Simulation summary

BaPI in Cc, no. 9 by GLLB-SC => hole effective mass (harmonic mean over directions) 1.584 m_e
InAl$_3$AsP$_3$ in Cm, no. 8 by PBEsol => hole effective mass (harmonic mean over directions) 0.296 m_e
GeSi$_2$N$_4$ in Pm, no. 6, -1% strain applied along the [001] axis by GFN1-xTB (tight binding) => hole effective mass (harmonic mean over directions) 1.954 m_e, elastic strain energy 0.703 meV per atom, uniaxial stress (+ tensile, − compressive) -1.894 GPa
yttrium aluminum indium nitride (YAl$_3$In$_2$N$_6$) in P3m1, no. 156 by r2SCAN => hole effective mass (harmonic mean over directions) 0.677 m_e
ordered Na$_2$S$_{0.5}$Se$_{0.5}$ in P4/mmm, no. 123, +2% biaxial strain in (001), no Poisson relaxation by AM05 (remark: doubtful) => hole effective mass (harmonic mean over directions) 0.872 m_e
lead zinc sulfide (PbZnS$_2$) in P6$_3$mc, no. 186 by r²SCAN+rVV10 => hole effective mass (harmonic mean over directions) 0.617 m_e
ordered Mg$_{0.5}$Zn$_{0.5}$O in P3m1, no. 156, +2% biaxial strain in (10$\bar{1}$0), no Poisson relaxation by PBEsol (remark: doubtful) => hole effective mass (harmonic mean over directions) 0.719 m_e
CuSbI$_4$ in P2/m, no. 10 by r2SCAN (remark: doubtful) => hole effective mass (harmonic mean over directions) 0.806 m_e
TiSiC2 in P63mc by PBEsol => hole effective mass (harmonic mean over directions) 0.563 m_e
Sr$_3$AsSb in Pm$\bar{3}$m, no. 221, at 0.5 GPa by PBEsol+D3(BJ) (remark: doubtful: the gap is so narrow that the bands may be inverted) => hole effective mass (harmonic mean over directions) 0.070 m_e
In$_3$GaTeSe$_3$ in P3m1, no. 156, +1% strain applied along the [0001] axis by PBE+D3(BJ) => hole effective mass (harmonic mean over directions) 0.130 m_e, elastic strain energy 0.271 meV per atom, uniaxial stress (+ tensile, − compressive) 0.318 GPa
SnSiO4 in C2, +2.4% biaxial strain in the (010) plane, other dimensions held by PBEsol => hole effective mass (harmonic mean over directions) 1.783 m_e
Si2CO6 in C222 by PBE (remark: doubtful) => hole effective mass (harmonic mean over directions) 2.431 m_e
Ba$_2$Zr$_6$BCl$_{17}$ in I4/m, no. 87 by PBEsol => hole effective mass (harmonic mean over directions) 1.970 m_e
In$_2$Ga$_2$SeTe$_3$ in Fmm2, no. 42 by r²SCAN+rVV10 => hole effective mass (harmonic mean over directions) 0.335 m_e
Al$_5$InGa$_2$Sb$_2$As$_6$ in Pm, no. 6, [010] axis strained by +2%, remaining dimensions unchanged by PBEsol => hole effective mass (harmonic mean over directions) 0.302 m_e, elastic strain energy 3.366 meV per atom, uniaxial stress (+ tensile, − compressive) 2.219 GPa
BaNi$_2$P$_2$O$_8$ in R$\bar{3}$, no. 148 by PW91 (remark: doubtful) => hole effective mass (harmonic mean over directions) 7.418 m_e
CsAlSeTe in Fmmm, -1.5% uniaxial strain along [010] by PBE => hole effective mass (harmonic mean over directions) 0.566 m_e, elastic strain energy 0.461 meV per atom, uniaxial stress (+ tensile, − compressive) -0.261 GPa
CaCdPI in Pmm2, no. 25, at 1 GPa by PBE (remark: doubtful) => hole effective mass (harmonic mean over directions) 1.983 m_e
thallium scandium fluoride (TlScF$_4$) in P4/mmm, no. 123 by WC (remark: doubtful) => hole effective mass (harmonic mean over directions) 1.760 m_e
4H-SiC in P6$_3$mc, no. 186, -1.6% isotropic strain within the (11$\bar{2}$0) plane by GFN1-xTB (tight binding) => hole effective mass (harmonic mean over directions) 0.912 m_e, elastic strain energy 8.380 meV per atom, mean biaxial stress (tension positive) -7.543 GPa [experiment: unstrained SiC (4H, P63mc): hole mass 1 m_e (density-of-states)]
BrF$_3$ in Cmc2$_1$, no. 36 by SCAN => hole effective mass (harmonic mean over directions) 1.946 m_e
Pb$_4$Zr$_2$Sb$_2$O$_{13}$ in Imm2, no. 44, [100] axis strained by -3.6%, remaining dimensions unchanged by rSCAN (remark: doubtful) => hole effective mass (harmonic mean over directions) 0.934 m_e
WMo$_3$S$_4$Se$_4$ in P3m1, no. 156, -2% isotropic strain within the (0001) plane by GFN1-xTB (tight binding) (remark: doubtful: it relaxed to a cell whose proportions differ from the given one's by over 8%) => hole effective mass (harmonic mean over directions) 1.313 m_e, elastic strain energy 8.747 meV per atom, mean biaxial stress (tension positive) -3.885 GPa
AlB2N3 in Imm2, +0.75% shear strain between [010] and [001] by PBE+D3(BJ) => hole effective mass (harmonic mean over directions) 0.752 m_e
SrAgSBr in P4/nmm, no. 129 by r2SCAN (remark: doubtful) => hole effective mass (harmonic mean over directions) 1.220 m_e
cubic double perovskite Cs2NaBiF6 by r2SCAN => hole effective mass (harmonic mean over directions) 5.703 m_e
zinc-blende InP in F-43m by PBE => hole effective mass (harmonic mean over directions) 0.096 m_e [experiment: hole mass 0.6 m_e (300 K)]
yttrium aluminum oxide (YAlO$_3$) in R$\bar{3}$c, no. 167 by PBE => hole effective mass (harmonic mean over directions) 0.943 m_e
titanium platinum aluminum phosphide (Ti$_2$Pt$_2$AlP) in R3m, no. 160 by r2SCAN => hole effective mass (harmonic mean over directions) 0.952 m_e
Ga$_6$AlP$_3$As$_4$ in R3m, no. 160, +2% isotropic strain within the (0001) plane by PBEsol => hole effective mass (harmonic mean over directions) 0.145 m_e, elastic strain energy 8.603 meV per atom, mean biaxial stress (tension positive) 3.203 GPa
ordered ZnSe$_{0.5}$Te$_{0.5}$ in P3m1, no. 156 by r2SCAN => hole effective mass (harmonic mean over directions) 0.279 m_e, relative energy E$_{rel}$ (reference: P$\bar{4}$m2 structure) 10.41 meV per atom